According to r²SCAN, the (10$\bar{1}$2) face of trigonal SnTi$_2$O$_6$ [P$\bar{3}$1m, No. 162] has an E$_{surf}$ of 1.02 J m⁻².

At the r²SCAN level, the (001) face of orthorhombic GaFe$_2$Y [Pmma, No. 51] shows an E$_{surf}$ of 0.99 J m⁻².

At the r²SCAN level, the (131) face of orthorhombic RuCuO$_4$ [Cmmm, No. 65] shows an E$_{surf}$ of 0.64 J m⁻².

At the r²SCAN level, the (01$\bar{1}$8) face of rhombohedral ordered Al$_2$CSe$_{0.5}$S$_{0.5}$ [R3m, No. 160] (remark: perhaps lowered by a distortion) shows an E$_{surf}$ of 0.85 J m⁻².